First-principles data

| Formula | Symmetry | Case | Theory | Local magnetic moment on Ru [μB] |
|---|---|---|---|---|
| Cu | Fm-3m | solute Ru on the (111) surface, unreconstructed, with the A step (close-packed, with a square microfacet), on the vicinal (557) surface with terraces 12.4 Å wide, one Ru per 7.6 Å of step, with Ru as an adatom on the terrace, in an hcp hollow | DFT-PBEsol | 2.1 |